Calculated properties

[scalar-relativistic r²SCAN] molybdenum–palladium neutral-atom pair in isolation, lowest electronic state found, spin-unrestricted: ⟨S²⟩ at 1.3 Å = 2.01, ⟨S²⟩ at 1.4 Å = 2.01, ⟨S²⟩ at 1.5 Å = 2.01, ⟨S²⟩ at 1.6 Å = 6.02, ⟨S²⟩ at 1.8 Å = 6.16, ⟨S²⟩ at 2 Å = 6.26
[scalar-relativistic Hartree-Fock] vanadium–manganese neutral-atom pair in isolation, lowest electronic state found, relative to the separate atoms (remark: not checked against measurements): V(r = 0.2 Å) = 10708.2 eV, V(r = 0.25 Å) = 6566.5 eV, V(r = 0.3 Å) = 4199.6 eV, V(r = 0.35 Å) = 2816.4 eV, V(r = 0.4 Å) = 1978.8 eV, V(r = 0.45 Å) = 1445.7 eV
[transition-state theory on r²SCAN+rVV10] amorphous organosilica (SiCOH) with a quarter of its siloxane linkages replaced by Si-CH2-Si (represented by Si32C16O48H32), reaction Si-O + HBr → Si-Br + H-O of one molecule with one Si-O bond, at one 1.63 Å bond picked for a low transition state, with the attacked Si bonded to 3 O and 1 C, and the leaving O to 2 Si at an angle of 130° to the bond (remark: not checked against measurements; the glass is a bond-switching model; rough, as the saddle's unstable mode wasn't resolved; the attacked bond doesn't fully break; no tunnelling or back reaction): log10 of the pre-exponential factor in s⁻¹ at 900 °C, including the zero-point contribution = 11.5
[optB88-vdW//rev-vdW-DF2] the reaction (CH3)3CNH2* → CH3C(CH2)(CH3)NH2* + H* on Ru(0001) (remark: the same calculation in rev-vdW-DF2 missed its lab check): barrier height from the adsorbed reactant to the transition state = 0.69 eV, saddle-point energy with respect to the gaseous reactant = -0.79 eV
[rev-vdW-DF2//r²SCAN+rVV10] tBuCOOH adsorbed on β-Si3N4(0001) with 6.0 F and 6.0 NH per nm², coverage 0.67 per nm², intact (remark: not checked against measurements): binding energy to the surface (negative if bound) = -0.70 eV
[optB88-vdW//rev-vdW-DF2] SiH3OCH(CH2N(CH3)2)(CH3) adsorbed on Ni/Si-terminated NiSi(010) (axes b < a < c) (remark: the same calculation in rev-vdW-DF2 missed its lab check on binding energies): Gibbs adsorption energy within the harmonic approximation at 200 °C and 10 Pa = -0.01 eV, Gibbs adsorption energy within the harmonic approximation at 300 °C and 10 Pa = 0.31 eV, Gibbs adsorption energy within the harmonic approximation at 400 °C and 10 Pa = 0.62 eV
[DFT-r2SCAN] low-density a-InGaZnO4 (ρ = 5.24 g/cm³), In atom (bonded to 5 O; 3.05 Å from the defect) at interstitial H (charge -1; as a hydroxyl; nearest metals Zn at 2.3 Å, Zn at 2.6 Å, In at 2.9 Å, In at 3.0 Å and In at 3.3 Å) (remark: such values missed their lab check, which had only other elements; a learned potential made the glass; metals trap two of the electrons, and in HSE06 such forms are almost never as stable as charge +1): ¹¹⁵In NQCC (C_Q) = -226 MHz, quadrupole asymmetry parameter η = 0.62
[harmonic transition-state theory on rev-vdW-DF2] the reaction TiHCl* → TiH* + Cl* on N/Ti-terminated TiN(100) (remark: this method missed its lab check on barriers): base-10 logarithm of the forward reaction rate constant in s⁻¹ at 200 °C = -4.0, base-10 logarithm of the forward reaction rate constant in s⁻¹ at 300 °C = -1.1, base-10 logarithm of the forward reaction rate constant in s⁻¹ at 400 °C = 1.0, log10 of the reverse rate coefficient in s⁻¹ per surface site at 300 °C, for unit coverages of the reacting species = 11.9
[DFT-HSE06] sinoite (Si2N2O), V(Si)-V(N), charge +1, spin 1, about C1 symmetry, nucleus: N with 1 N at 1.40 Å and 2 Si at 1.82 to 1.95 Å, 5.05 Å from the atom with the most spin (remark: the sign means little, as η is near 1): CQ(¹⁴N) = 4.05 MHz, η = 0.94
[harmonic transition-state theory on r²SCAN+rVV10//rev-vdW-DF2] the reaction IrH(PF3)* → Ir(PF3)* + H* on Ir(111) (remark: the same calculation in rev-vdW-DF2 missed its lab check on barriers): base-10 logarithm of the forward reaction rate constant in s⁻¹ at 200 °C = 10.3, base-10 logarithm of the forward reaction rate constant in s⁻¹ at 300 °C = 10.8, base-10 logarithm of the forward reaction rate constant in s⁻¹ at 400 °C = 11.2, log10 of the reverse rate coefficient in s⁻¹ per surface site at 300 °C, for unit coverages of the reacting species = 11.8
[ωB97M-V//ωB97X-D3(BJ)] gas-phase dissociation SnCl2(NEt2)⁻ → SnCl2 + NEt2⁻ (remark: not checked against measurements): dissociation energy at 0 K = 3.45 eV
[DFT-r2SCAN] amorphous In-Ga-Zn oxide (In:Ga:Zn = 1:3:6), 84 O atoms, defect-free, quenched sample 1 (remark: not checked against measurements; a learned potential made the glass): σ of the initial-state O 1s CLS over atoms = 0.37 eV, most negative O 1s core-level binding-energy shift from the average (initial-state approximation) = -1.21 eV, largest positive deviation of the initial-state O 1s core-electron binding energy (CEBE) from its mean over the atoms = 0.93 eV
[DFT-PBEsol] indium-doped GaN, hexagonal BN-like polymorph with planarity enforced, 33.3% cation-site doping, clamped to the wurtzite phase's (0001) plane at +2% biaxial strain, one quasi-random Ga32In16N48 cell (remark: not checked against measurements): energy relative to the wurtzite film = 409.0 meV per formula unit
[DFT-r2SCAN] TiSi2 [No. 70], point defect Fe(Si): partial charge on iron from Bader analysis = -0.10 e, magnetic moment on the Fe atom = 2.71 Bohr magnetons, Ω_rel = 2.3 Å³, d_min(Fe-Si) = 2.53 angstrom, d_min(Fe-Ti) = 2.58 angstrom
[HSE06 on r²SCAN geometries] amorphous InGaZnO_x (In/Ga/Zn molar ratio 1/3/2), O atom (bonded to 2 In and 1 Zn at 1.93 to 2.12 Å), defect-free, quenched sample 3 (remark: such values missed their lab check; a learned potential made the glass): C_Q(¹⁷O) = 5.17 MHz
[TASK on r²SCAN+rVV10 geometries] parallel-plate capacitor of wurtzite-type Al0.67Sc0.33N(0001) with both Al(111) plates grounded, 8 cation planes thick, ordered alloy with zigzag chains of the rarer cation, fcc Al strained to fit the film, abrupt single-domain model, with 1/3 H added for each outermost cation at its top interface, polarized toward the top interface (remark: not checked against measurements; an electrode reconstructed; an electrode reconstructed in the reference capacitor): top-interface n-type SBH change from its stoichiometric value = -0.23 eV
[B2GP-PLYP-D3(BJ)//ωB97X-D3(BJ)] gas-phase dissociative electron attachment e⁻ + TeHPh → TePh + H⁻ (remark: not checked against measurements): thermochemical onset at 0 K = 2.05 eV
[rev-vdW-DF2] SiHN(CH3)2* → SiN(CH3)2* + H* on Mo(111) (remark: this method missed its lab check): barrier height from the adsorbed reactant to the transition state = 0.17 eV
[transition-state theory on r²SCAN+rVV10] H/Si(001)-(2×1), reaction Si3H8(g) + H* → Si2H5* + SiH4(g) (exchange with a surface group; the molecule's Si atom gives one of its own H atoms to the leaving group, and takes the surface's) at a surface Si atom, 2.36 nm² cell (remark: not checked against measurements): log₁₀ of the rate of crossing the barrier from the gas, per free site, in s⁻¹, at p = 1 Torr and T = 400 °C = -8.8, log₁₀ of the rate of crossing the barrier from the gas, per free site, in s⁻¹, at p = 1 Torr and T = 600 °C = -6.5, log₁₀ of the rate of crossing the barrier from the gas, per free site, in s⁻¹, at p = 1 Torr and T = 800 °C = -5.0, log₁₀ of the rate of crossing the barrier from the gas, per free site, in s⁻¹, at p = 1 Torr and T = 1000 °C = -3.9, lg(k/s⁻¹), adsorbed state → TS, at 400 °C = 0.2, lg(k/s⁻¹), adsorbed state → TS, at 600 °C = 3.1
[RPBE//rev-vdW-DF2] elementary step CH3CHO* → CH3CO* + H* at the Al/Co-terminated (110) surface of CoAl: barrier height from the adsorbed reactant to the transition state = 0.03 eV, saddle-point energy with respect to the gaseous reactant = -0.46 eV
[ωB97M-V//r²SCAN+rVV10] α-cristobalite SiO2(101) with 4.9 single Si-OH groups per nm², reaction O-SiMe3* + ZrCl4 → O-ZrCl3* + SiMe3Cl (inhibitor's displacement; following O-H* + SiMe3(NMe2) → O-SiMe3* + HNMe2; the grafted Si is bonded to one O of the surface), 1.63 nm² cell (remark: not checked against measurements; a higher saddle may lie on the way): energy barrier measured from the adsorbed state = 1.74 eV, ΔETS with reactants at infinite separation as reference = 0.55 eV, reverse activation energy from the adsorbed products = 1.46 eV, overall kinetic barrier for reaction and desorption (largest cumulative climb between any state and a later one) = 1.74 eV
[DFT-r2SCAN] wz-GaN:Mg,Si with 16.7% Mg and 16.7% Si as percentages of all cation sites, (0001) film at +2% biaxial strain, one quasi-random Ga32Mg8Si8N48 cell (remark: the same calculation in r2SCAN+rVV10 missed its lab check): high-frequency relative permittivity ε∞ perpendicular to c = 5.15, out-of-plane optical dielectric constant (parallel to c) = 5.20
[r²SCAN+rVV10] hydroxylated α-Al2O3(0001) with 15.3 bridging OH/nm², reaction O-SiMe2(NMe2)* + H2O → O-SiMe2(OH)* + HNMe2 (co-reactant's ligand exchange; following O-H* + SiMe2(NMe2)2 → O-SiMe2(NMe2)* + HNMe2; the grafted Si is bonded to one O of the surface), 1.37 nm² cell (remark: this method missed its lab check on barriers): energy barrier measured from the adsorbed state = 1.63 eV, ΔETS with reactants at infinite separation as reference = 0.97 eV, reverse activation energy from the adsorbed products = 1.90 eV
[HSE06 on r²SCAN+rVV10 geometries] O vacancy at the 180° domain wall on (010) in polar orthorhombic (Pca2₁) HfO2, with the tetragonal pattern kept and the polar layers in register, at -1% biaxial strain across the polar axis, charge +2, defect at (0.25, 0.25, 0.25) of the non-polar parent's cell, 4-fold O site, one defect per 53 Å² of wall (remark: not checked against measurements; uncorrected for its images' field, which can attract the wall): unsigned energy difference of the defect between the two domains = 0.002 eV
[r²SCAN ΔSCF on HSE06 geometries] (001)Si/SiO2 structure, Si atom (bonded to 4 O at 1.59 to 1.63 Å; 1.6 Å into the amorphous SiO2 from the interface) in a stack (remark: atoms' shifts narrowly missed their lab check; one small model of the interface; the frozen core made Si's shifts 12% too large in test molecules; includes this model's interface dipole): Si 2p core-level shift with respect to the mean binding energy in the silicon interior = 3.80 eV
[rev-vdW-DF2] bare wurtzite ZnO(10-10), ordered monolayer of the thiol C4H10S (R-SH → RS* + H*, R = butyl, H* on a surface anion), 4.47 molecules per nm², 3 per cell: no. of gauche bonds in tails = 0 per cell, average number of molecule–surface bonds = 1.33 per molecule, avg. bond length, adsorbate S to substrate Zn = 2.32 angstrom
[r²SCAN with semicore states] amorphous InGaZnO_x (In/Ga/Zn molar ratio 3/1/1), O atom (bonded to 2 In and 2 Zn at 1.93 to 2.19 Å), defect-free, quenched sample 3 (remark: such values missed their lab check; a learned potential made the glass): C_Q(¹⁷O) = -2.39 MHz
[RPBE//r²SCAN+rVV10] Si(001)-(2×1) with all other surface sites capped by H, reaction Si2H6(g) → SiH3* + SiH3* (dissociative adsorption; SiH3 goes to the Sb atom and SiH3 to the Si atom) at the two atoms of one dimer (bare Si and bare Sb), 2.36 nm² cell (remark: r2SCAN+rVV10 missed its lab check on barriers; other bonds change too; the surface rearranged as it relaxed): Ea from the start of the path = 0.87 eV, ΔETS with reactants at infinite separation as reference = 1.03 eV, activation energy of the reverse reaction = 0.78 eV, energetic span of the reaction path (largest rise from any state to a later one) = 1.03 eV
[rev-vdW-DF2] ZrCl4/θ-TaN(0001), bare Ta termination, coverage 1.12 per nm², intact (remark: partly dissociated, with a bond stretched by over 18%; the surface is metastable, as it has a lower form; at best metastable, as a reacted form is lower in r2SCAN+rVV10): min. d(Zr–Ta), adsorbate Zr to surface Ta = 2.74 angstrom
[r²SCAN+rVV10//rev-vdW-DF2] reaction Cu(acac)2* + H* → Cu(acac)* + Hacac* on Al-terminated θ-CuAl2(001), Hacac: acetylacetone (enol), acac: acetylacetonate (remark: the same calculation in rev-vdW-DF2 missed its lab check; a bond is so stretched that an adsorbate may be little more than its pieces; the barrier may be far too high, as the path may not begin at the reactant's lowest pose): ETS − EIS, with the reactants adsorbed separately as the initial state = 2.00 eV
[scalar-relativistic Hartree-Fock] oxygen–silicon neutral-atom pair in isolation, lowest electronic state found, relative to the separate atoms (remark: not checked against measurements): V(r = 0.1 Å) = 8492.0 eV, V(r = 0.125 Å) = 5967.1 eV, V(r = 0.15 Å) = 4416.7 eV, V(r = 0.2 Å) = 2672.2 eV, V(r = 0.25 Å) = 1727.7 eV, V(r = 0.3 Å) = 1153.2 eV
[one-shot HSE06 on r²SCAN+rVV10 orbitals and geometries] slab model of the orthorhombic Pca21 ZrO2 (101) surface (free-standing, 12 cation layers), polar axis c, 1×2 cell, with 1 × (O²⁻ added on the positive face and O²⁻ taken off on the negative face) per 74 Å² cell (remark: not checked against measurements; rough, as the bare film leaves this phase): reaction energy per pair of charges placed on the surfaces, relative to the clean slab (negative if favourable) = -0.990 eV